Computed values

| Crystal | System | Method | Remark | Result |
|---|---|---|---|---|
| oxidation of the Ge–Si bond in the SiGe cluster model Ge(OH)F₂-SiH₃ by H₂O₂ in aqueous solution | 3 additional explicit water molecules, 1 M etchant, stepwise oxidation | ωB97M-V/C-PCM//B3LYP-D4 | this method missed its lab check | Gibbs energy of the fourth intermediate relative to the separated reactants (with the bond broken and nothing in its place, 25 °C) -50.8 kJ/mol; Gibbs energy of the product complex relative to the separated reactants (25 °C) -425.9 kJ/mol |
| the aqueous cleavage of the Hf-O bond of Hf(OH)3-OHf(OH)3 (a cluster model of HfO2) by H3PO4 | 2 further explicit waters, etchant at 1 mol/L, a path on which the metal first binds the new group | r²SCAN-D4/SMD//B3LYP-D4 | this method missed its lab check; includes the metal's uptake of water; the metal may hold too few waters; forms with a further bridge, which can be much lower, were left out | Gibbs energy of the fourth intermediate relative to the separated reactants (with the bond whole and a new group other than water on the metal, 25 °C) -147.1 kJ/mol; Gibbs energy of the fifth transition state relative to the separated reactants (Hf-O breaks, 25 °C) -100.7 kJ/mol; Gibbs energy of the product complex relative to the separated reactants (25 °C) -106.7 kJ/mol |
| gallium silicate model compound SiF₃-OGa(OH)₂(H₂O) undergoing Si–O cleavage by HF₂⁻ in aqueous medium | extra explicit waters: 3, etchant: 1 M, mechanism: associative | LC-ωPBE-D3(BJ)/SMD//B3LYP-D4 | this method missed its lab check; includes the metal's uptake of water; the metal may hold too few waters; forms with a further bridge, which can be much lower, were left out | Gibbs energy of the fourth intermediate relative to the separated reactants (adduct, 25 °C) -11.9 kJ/mol; Gibbs energy of the fifth transition state relative to the separated reactants (Si-O breaks, 25 °C) -7.5 kJ/mol; Gibbs energy of the product complex relative to the separated reactants (25 °C) -17.1 kJ/mol |
| cleavage of the Si-N bond in Si(NH₂)F₂-NHSiH₃ (Si3N4 cluster model) by aqueous HF in the presence of H₃PO₄ | associative reaction path, 1 M etchant as a preformed complex, 3 added explicit waters | PBE0-D3(BJ)/SMD//B3LYP-D4 | this method missed its lab check | Gibbs energy of the fourth intermediate relative to the separated reactants (adduct, 25 °C) -24.1 kJ/mol; Gibbs energy of the fifth transition state relative to the separated reactants (Si-O forms, 25 °C) -11.9 kJ/mol; Gibbs energy of the fifth intermediate relative to the separated reactants (adduct, 25 °C) -76.3 kJ/mol; Gibbs energy of the sixth transition state relative to the separated reactants (Si-N breaks and H transfer, 25 °C) -32.1 kJ/mol; Gibbs energy of the product complex relative to the separated reactants (25 °C) -85.2 kJ/mol |